Computed values

[DFT (r2SCAN)] amorphous In-Ga-Zn oxide (In:Ga:Zn = 3:2:1), Ga atom (bonded to 5 O; 3.93 Å from the defect) at an O vacancy holding one H (charge +1; as H on metal; the missing O was bonded to 2 In and 2 Ga; nearest metals Ga at 1.8 Å, Ga at 2.1 Å, In at 2.5 Å, In at 2.6 Å and In at 3.6 Å) (remark: not checked against measurements; a learned potential made the glass; without the cell's charged background, about 0.2 eV higher per unit of positive charge; with the core hole its sign may differ): initial-state Ga 1s core-level shift (CLS) from the mean Ga binding energy in the defect-free film = -0.03 eV, Ga 1s binding energy shift without final-state effects, relative to the same atom in the absence of the defect = 0.06 eV
[DFT (r2SCAN)] amorphous In-Ga oxide (In:Ga = 1:5), Ga atom (bonded to 4 O; 2.99 Å from the defect) at an O vacancy holding one H (charge +1; as H on metal; the missing O was bonded to 1 In and 2 Ga; nearest metals Ga at 2.0 Å, In at 2.1 Å, Ga at 3.0 Å, Ga at 3.1 Å and Ga at 3.6 Å) (remark: not checked against measurements; a learned potential made the glass; without the cell's charged background, about 0.2 eV higher per unit of positive charge; with the core hole its sign may differ): initial-state Ga 1s core-level shift (CLS) from the mean Ga binding energy in the defect-free film = 0.48 eV, Ga 1s binding energy shift without final-state effects, relative to the same atom in the absence of the defect = -0.03 eV
[DFT (r2SCAN)] amorphous gallium-zinc oxide (1:2 Ga:Zn), Ga atom (bonded to 4 O; 3.73 Å from the defect) at an O vacancy holding two H (charge +2; as one H on metal and a hydroxyl; the missing O was bonded to 1 Ga and 3 Zn; nearest metals Zn at 1.7 Å, Zn at 2.0 Å, Zn at 2.9 Å, Ga at 3.0 Å and Zn at 3.1 Å) (remark: not checked against measurements; a learned potential made the glass; includes a lasting rearrangement of the glass; without the cell's charged background, about 0.2 eV higher per unit of positive charge; with the core hole its sign may differ): initial-state Ga 1s core-level shift (CLS) from the mean Ga binding energy in the defect-free film = -0.38 eV, Ga 1s binding energy shift without final-state effects, relative to the same atom in the absence of the defect = -0.07 eV
[DFT (r2SCAN)] amorphous gallium-zinc oxide (2:1 Ga:Zn), Ga atom (bonded to 4 O; 3.56 Å from the defect) at an O vacancy with one H 2.6 Å away (charge -1; as H on metal; the missing O was bonded to 3 Ga; the metals nearest to the vacant site are Ga at 1.4 Å, Ga at 1.6 Å, Ga at 2.2 Å, Ga at 3.4 Å and Zn at 3.4 Å) (remark: not checked against measurements; a learned potential made the glass; metals trap two of the electrons; without the cell's charged background, about 0.2 eV higher per unit of positive charge; with the core hole its sign may differ): initial-state Ga 1s core-level shift (CLS) from the mean Ga binding energy in the defect-free film = -0.30 eV, Ga 1s binding energy shift without final-state effects, relative to the same atom in the absence of the defect = -0.12 eV
[DFT (r2SCAN)] amorphous indium-gallium oxide (3:1 In:Ga), Ga atom (bonded to 6 O; 2.93 Å from the defect) at interstitial H (charge -1; as H on metal; nearest metals In at 1.8 Å, In at 2.3 Å, Ga at 2.4 Å, Ga at 2.6 Å and Ga at 2.9 Å) (remark: not checked against measurements; a learned potential made the glass; it may ionize in a larger cell; usually not the lowest form at this charge; without the cell's charged background, about 0.2 eV higher per unit of positive charge; with the core hole its sign may differ): initial-state Ga 1s core-level shift (CLS) from the mean Ga binding energy in the defect-free film = 0.01 eV, Ga 1s binding energy shift without final-state effects, relative to the same atom in the absence of the defect = -0.01 eV
[DFT (r2SCAN)] amorphous gallium-zinc oxide (1:1 Ga:Zn), Ga atom (bonded to 4 O; 3.21 Å from the defect) at an O vacancy holding two H (charge +2; as one H on metal and a hydroxyl; the missing O was bonded to 2 Ga and 1 Zn; nearest metals Ga at 1.7 Å, Ga at 1.9 Å, Zn at 2.3 Å, Zn at 2.7 Å and Ga at 3.4 Å) (remark: not checked against measurements; a learned potential made the glass; without the cell's charged background, about 0.2 eV higher per unit of positive charge; with the core hole its sign may differ): initial-state Ga 1s core-level shift (CLS) from the mean Ga binding energy in the defect-free film = -0.01 eV, Ga 1s binding energy shift without final-state effects, relative to the same atom in the absence of the defect = -0.02 eV
[DFT (r2SCAN)] amorphous In-Ga-Zn oxide (In:Ga:Zn = 1:1:2), Ga atom (neighbours O at 1.83, 1.84 and 1.85 Å; H at 1.63 Å; nearest metal Ga at 3.07 Å; 1.63 Å from the defect) at an O vacancy holding one H (charge +1; as H on metal; the missing O was bonded to 1 In, 1 Ga and 2 Zn; nearest metals Ga at 1.8 Å, Zn at 2.2 Å, In at 2.5 Å, Zn at 2.9 Å and Ga at 3.2 Å) (remark: not checked against measurements; a learned potential made the glass; without the cell's charged background, about 0.2 eV higher per unit of positive charge; with the core hole its sign may differ): initial-state Ga 1s core-level shift (CLS) from the mean Ga binding energy in the defect-free film = 0.38 eV, Ga 1s binding energy shift without final-state effects, relative to the same atom in the absence of the defect = 0.37 eV
[DFT (r2SCAN)] amorphous indium-gallium oxide (1:2 In:Ga), Ga atom (neighbours O at 1.79, 1.89 and 1.90 Å; H at 1.53 Å; nearest metal Ga at 3.06 Å; 1.53 Å from the defect) at interstitial H (charge -1; as H on metal; nearest metals Ga at 1.5 Å, Ga at 1.9 Å, Ga at 2.8 Å, In at 3.0 Å and Ga at 3.1 Å) (remark: not checked against measurements; a learned potential made the glass; usually not the lowest form at this charge; without the cell's charged background, about 0.2 eV higher per unit of positive charge; with the core hole its sign may differ): initial-state Ga 1s core-level shift (CLS) from the mean Ga binding energy in the defect-free film = 0.24 eV, Ga 1s binding energy shift without final-state effects, relative to the same atom in the absence of the defect = 0.10 eV
[DFT (r2SCAN)] amorphous phase of In-Ga-Zn-O with 1:1:4 cation stoichiometry, Ga atom (bonded to 4 O; 3.26 Å from the defect) at interstitial H (charge -1; as a hydroxyl; nearest metals Zn at 2.3 Å, Zn at 2.5 Å, Zn at 2.5 Å, Zn at 2.6 Å and Ga at 2.9 Å) (remark: not checked against measurements; a learned potential made the glass; it may ionize in a larger cell; metals trap two of the electrons, and in HSE06 such forms are almost never as stable as charge +1; includes a lasting rearrangement of the glass; without the cell's charged background, about 0.2 eV higher per unit of positive charge; with the core hole its sign may differ): initial-state Ga 1s core-level shift (CLS) from the mean Ga binding energy in the defect-free film = 0.24 eV, Ga 1s binding energy shift without final-state effects, relative to the same atom in the absence of the defect = 0.03 eV
[DFT (r2SCAN)] amorphous gallium-zinc oxide (5:1 Ga:Zn), Ga atom (bonded to 4 O; 2.92 Å from the defect) at an O vacancy holding one H (charge +1; as H on metal; the missing O was bonded to 3 Ga; nearest metals Ga at 1.7 Å, Ga at 2.3 Å, Ga at 2.5 Å, Ga at 2.9 Å and Ga at 3.3 Å) (remark: not checked against measurements; a learned potential made the glass; without the cell's charged background, about 0.2 eV higher per unit of positive charge; with the core hole its sign may differ): initial-state Ga 1s core-level shift (CLS) from the mean Ga binding energy in the defect-free film = 0.01 eV, Ga 1s binding energy shift without final-state effects, relative to the same atom in the absence of the defect = 0.07 eV
[DFT (r2SCAN)] amorphous phase of In-Ga-Zn-O with 2:3:1 cation stoichiometry, Ga atom (bonded to 4 O; 3.73 Å from the defect) at an O vacancy holding one H (charge +1; as H on metal; the missing O was bonded to 1 In and 2 Ga; nearest metals Ga at 1.6 Å, In at 2.5 Å, Ga at 2.8 Å, Ga at 2.8 Å and In at 3.2 Å) (remark: not checked against measurements; a learned potential made the glass; includes a lasting rearrangement of the glass; without the cell's charged background, about 0.2 eV higher per unit of positive charge; with the core hole its sign may differ): initial-state Ga 1s core-level shift (CLS) from the mean Ga binding energy in the defect-free film = 0.00 eV, Ga 1s binding energy shift without final-state effects, relative to the same atom in the absence of the defect = 0.07 eV
[DFT (r2SCAN)] amorphous Ga2O3, Ga atom (bonded to 6 O; to 5 O without the defect; 3.60 Å from the defect) at an O vacancy (charge +2; the missing O was bonded to 3 Ga; nearest metals Ga at 1.9 Å, Ga at 1.9 Å, Ga at 2.0 Å, Ga at 3.1 Å and Ga at 3.2 Å) (remark: not checked against measurements; a learned potential made the glass; without the cell's charged background, about 0.2 eV higher per unit of positive charge; with the core hole its sign may differ): initial-state Ga 1s core-level shift (CLS) from the mean Ga binding energy in the defect-free film = -0.01 eV, Ga 1s binding energy shift without final-state effects, relative to the same atom in the absence of the defect = 0.01 eV
[DFT (r2SCAN)] amorphous phase of In-Ga-Zn-O with 5:1:3 cation stoichiometry, Ga atom (bonded to 4 O; 2.71 Å from the defect) at interstitial H (charge -1; as a hydroxyl; nearest metals In at 2.5 Å, In at 2.6 Å, In at 2.6 Å, Ga at 2.7 Å and Zn at 3.0 Å) (remark: not checked against measurements; a learned potential made the glass; it may ionize in a larger cell; metals trap two of the electrons, and in HSE06 such forms are almost never as stable as charge +1; without the cell's charged background, about 0.2 eV higher per unit of positive charge; with the core hole its sign may differ): initial-state Ga 1s core-level shift (CLS) from the mean Ga binding energy in the defect-free film = 0.01 eV, Ga 1s binding energy shift without final-state effects, relative to the same atom in the absence of the defect = -0.10 eV
[DFT (r2SCAN)] amorphous In-Ga-Zn oxide (In:Ga:Zn = 1:4:1), Ga atom (bonded to 4 O; to 5 O without the defect; 2.38 Å from the defect) at an O vacancy (charge +2; the missing O was bonded to 2 Ga and 1 Zn; nearest metals Ga at 1.6 Å, Ga at 2.4 Å, Zn at 2.7 Å, Ga at 3.0 Å and Ga at 3.5 Å) (remark: not checked against measurements; a learned potential made the glass; includes a lasting rearrangement of the glass; without the cell's charged background, about 0.2 eV higher per unit of positive charge; with the core hole its sign may differ): initial-state Ga 1s core-level shift (CLS) from the mean Ga binding energy in the defect-free film = 0.25 eV, Ga 1s binding energy shift without final-state effects, relative to the same atom in the absence of the defect = 0.22 eV
[DFT (r2SCAN)] amorphous InGaZnO4 of low density (5.24 g/cm³), Ga atom (neighbours O at 1.82, 1.90, 1.91 and 2.31 Å; H at 1.64 Å; nearest metal In at 3.02 Å; 1.64 Å from the defect) at an O vacancy holding two H (charge 0; as two H on metals; the missing O was bonded to 1 In, 1 Ga and 1 Zn; nearest metals Ga at 1.7 Å, Zn at 2.0 Å, In at 2.6 Å, Zn at 3.0 Å and In at 3.6 Å) (remark: not checked against measurements; a learned potential made the glass; includes a lasting rearrangement of the glass; with the core hole its sign may differ): initial-state Ga 1s core-level shift (CLS) from the mean Ga binding energy in the defect-free film = 0.45 eV, Ga 1s binding energy shift without final-state effects, relative to the same atom in the absence of the defect = 0.69 eV
[DFT (r2SCAN)] amorphous indium-gallium oxide (2:1 In:Ga), Ga atom (bonded to 5 O; 3.70 Å from the defect) at interstitial H (charge -1; as a hydroxyl; nearest metals In at 2.1 Å, In at 2.4 Å, In at 2.4 Å, In at 2.7 Å and In at 2.8 Å) (remark: not checked against measurements; a learned potential made the glass; the structure isn't a minimum in HSE06; it may ionize in a larger cell; metals trap two of the electrons, and in HSE06 such forms are almost never as stable as charge +1; without the cell's charged background, about 0.2 eV higher per unit of positive charge; with the core hole its sign may differ): initial-state Ga 1s core-level shift (CLS) from the mean Ga binding energy in the defect-free film = -0.04 eV, Ga 1s binding energy shift without final-state effects, relative to the same atom in the absence of the defect = -0.03 eV
[DFT (r2SCAN)] amorphous phase of In-Ga-Zn-O with 1:3:2 cation stoichiometry, Ga atom (bonded to 4 O; 3.20 Å from the defect) (the higher in shift of 2 such) at an O vacancy holding one H (charge +1; as H on metal; the missing O was bonded to 3 Ga; nearest metals Ga at 1.8 Å, Ga at 1.8 Å, Ga at 3.3 Å, Ga at 3.4 Å and Ga at 3.4 Å) (remark: not checked against measurements; a learned potential made the glass; without the cell's charged background, about 0.2 eV higher per unit of positive charge; with the core hole its sign may differ): initial-state Ga 1s core-level shift (CLS) from the mean Ga binding energy in the defect-free film = 0.04 eV, Ga 1s binding energy shift without final-state effects, relative to the same atom in the absence of the defect = -0.21 eV
[DFT (r2SCAN)] amorphous phase of In-Ga-Zn-O with 1:3:6 cation stoichiometry, Ga atom (bonded to 4 O; 3.87 Å from the defect) at an O vacancy (charge 0; the missing O was bonded to 1 Ga and 2 Zn; nearest metals Zn at 1.3 Å, Ga at 1.6 Å, Ga at 2.8 Å, Zn at 2.9 Å and Zn at 3.4 Å) (remark: not checked against measurements; a learned potential made the glass; with the core hole its sign may differ): initial-state Ga 1s core-level shift (CLS) from the mean Ga binding energy in the defect-free film = 0.28 eV, Ga 1s binding energy shift without final-state effects, relative to the same atom in the absence of the defect = -0.07 eV
[DFT (r2SCAN)] amorphous phase of In-Ga-Zn-O with 3:1:2 cation stoichiometry, Ga atom (bonded to 4 O; 3.94 Å from the defect) at an O vacancy holding one H (charge -1; as H on metal; the missing O was bonded to 3 In; nearest metals In at 1.9 Å, In at 2.2 Å, In at 2.2 Å, Zn at 3.5 Å and Zn at 3.5 Å) (remark: not checked against measurements; a learned potential made the glass; it may ionize in a larger cell; metals trap two of the electrons, and in HSE06 such forms are almost never as stable as charge +1; includes a lasting rearrangement of the glass; without the cell's charged background, about 0.2 eV higher per unit of positive charge; with the core hole its sign may differ): initial-state Ga 1s core-level shift (CLS) from the mean Ga binding energy in the defect-free film = 0.46 eV, Ga 1s binding energy shift without final-state effects, relative to the same atom in the absence of the defect = 0.05 eV